Rb2SeCl6 [Fm-3m] by r2SCAN+rVV10 → electron effective mass 0.55 m₀
(NO$_{2}$)(ClF$_{2}$) [P2/m] by r2SCAN+D4 → density 2.23 g/cc, E$_{hull}$ (compound itself excluded from the hull) 23 meV atom⁻¹
Ca$_{2}$NbO$_{3}$N [P2$_{1}$2$_{1}$2$_{1}$] by r2SCAN+rVV10 → density 4.15 g/cc, E$_{hull}$ (compound itself excluded from the hull) 15 meV atom⁻¹, cohesive energy E$_{c}$ 6.29 eV atom⁻¹
CsCdSb [P2$_{1}$3] by r2SCAN+rVV10 → theoretical E$_{g}$^dir 1.16 eV
Na2BaSrH6 [R3] by r2SCAN meta-GGA → net spin moment 0.00 μ_B/atom
Nb$_{2}$GaC MAX phase [P6$_{3}$/mmc] by r2SCAN meta-GGA → phonon-limited resistivity at room temperature along the most conductive direction (r2SCAN) 18.79 μΩ cm
SnCl$_{3}$ [C2] by HSE06 with spin-orbit coupling → energy gap E$_{g}$ from the HSE06 hybrid functional with spin–orbit interaction 2.80 eV, VB-edge spin splitting Δ$_{v}$ from HSE06 21 meV, CBM spin splitting (HSE06) 11 meV, valley splitting Δ$_{v}$ of the valence band edge at the HSE06 level 21 meV, difference between the minimum direct gap and the fundamental gap (HSE06+SOC) 0.15 eV
chalcopyrite LiGaTe$_{2}$, wavelength: 1550 by crystal optics for second-harmonic generation (r2SCAN+rVV10's bands, shifted to HSE06's gap) → optical birefringence at 1550 nm 0.099, min. phase-matched λ$_{2ω}$ 774 nm
YScAl$_{2}$C$_{2}$O$_{2}$ [R-3m] by r2SCAN, of the electrons alone, at long wavelengths → index of refraction 2.877, refractive index anisotropy (Δn) 0.306
BaNi$_{2}$Ge$_{2}$ [I4/mmm] by r2SCAN meta-GGA → rms group velocity of electrons at the Fermi energy 5.63 10⁵ m/s, intermediate-to-minimum plasma frequency ratio 1.6
Y$_{2}$Pt [Pnma] by DFT-LDA → net spin moment 0.00 μ_B/atom
Lu$_{5}$YCu$_{4}$ [P4/mmm] by r2SCAN meta-GGA → volume per atom 21.5 A^3/atom